Calculated properties

With rev-vdW-DF2, we obtain for an ordered monolayer of the thiol C18H38S (R-SH → RS* + ½ H2, R = octadecyl) on bare (111)-oriented silver surface (4.63 molecules per nm², 1 per cell) (remark: this kind of calculation missed its lab check; without the metal adatoms that real thiolates bind; such tilts were far too large) a θ_tilt of the chains (vs surface normal) of 38 deg.

With HSE06//r2SCAN+rVV10, we obtain for H-passivated Si(110) slab, one H per top Si atom, with 2.4 HCl per square nanometre adsorbed on it (1.25 nm² cell) (remark: a rebuilt layer, which a real surface needn't reach; r2SCAN+rVV10 missed its lab check on level shifts) a valence band maximum of the slab's upper half relative to vacuum of -5.44 eV and a lowest empty level of the top half of the slab, measured from vacuum of -3.72 eV.